Calculated properties

compound  symmetry  functional  result
LaPS₃  Pna2₁  r²SCAN  density 3.86 g cm⁻³; energy above the lowest-energy combination of other phases 114 meV/atom; cohesive energy 4.58 eV per atom
Sr₂Sc₂O₅  C2/m  r²SCAN  density 4.32 g cm⁻³; energy above the lowest-energy combination of other phases 92 meV/atom; cohesive energy 6.28 eV per atom
Ti₆MnRu₅  Immm  r²SCAN  density 8.27 g cm⁻³; energy above the lowest-energy combination of other phases -5 meV/atom; cohesive energy 5.96 eV per atom; density of states at the Fermi level 0.24 per eV per atom
anti-Ruddlesden–Popper Ca₄As₂O  -  r²SCAN  density 3.42 g cm⁻³; energy above the lowest-energy combination of other phases -51 meV/atom; cohesive energy 4.37 eV per atom
ScHf₃N₄  R3̄m  r²SCAN  density 11.46 g cm⁻³; cohesive energy 7.28 eV per atom; density of states at the Fermi level 0.264 per eV per atom
In₂BiP  I4̄2d  HSE06  density 6.22 g cm⁻³; energy above the lowest-energy combination of other phases 45 meV/atom
GdZnGe  P63/mmc  r²SCAN  density 7.93 g cm⁻³; energy above the lowest-energy combination of other phases -69 meV/atom; cohesive energy 3.86 eV per atom; density of states at the Fermi level 0.16 per eV per atom
Co3Al2Si3O12  Ia-3d  r2SCAN+U+rVV10  density 4.51 g cm⁻³; energy above the lowest-energy combination of other phases -2 meV/atom
BaSb2O6  P-31m  r²SCAN  density 5.56 g cm⁻³; energy above the lowest-energy combination of other phases -155 meV/atom; cohesive energy 4.76 eV per atom
YCdTl  P63mc  r²SCAN  density 8.81 g cm⁻³; energy above the lowest-energy combination of other phases -35 meV/atom; density of states at the Fermi level 0.15 per eV per atom
Li₆AgCd₂  R3̄m  r²SCAN  density 3.97 g cm⁻³; energy above the lowest-energy combination of other phases 8 meV/atom; cohesive energy 1.79 eV per atom; density of states at the Fermi level 0.41 per eV per atom
Cu₅FeO₈  F4̄3m  r2SCAN+U  density 5.90 g cm⁻³; energy above the lowest-energy combination of other phases 84 meV/atom